{"compound": "Pb-substituted 3C-SiC (F-43m) at a doping level of 3.0×10²¹ atoms/cm³ (6.25% of C lattice positions)", "system": "non-SOC calculation, ordered array of neutral impurities, host at its undoped r2SCAN lattice constants", "method": "LAK on r²SCAN geometries", "remark": "not checked against measurements; the doped cell is a semimetal; the valence band edge is ill-defined", "theoretical Ē(Pb p, gap) − E_V [eV]": 0.94, "theoretical minimum energy of the Pb p in-gap band above the VBM [eV]": 0.49, "theoretical maximum energy of the Pb p level in the gap above the VBM [eV]": 1.40, "occupancy of the Pb p level in the band gap [%]": 100, "Pb-atom weight of the Pb p gap level [%]": 33}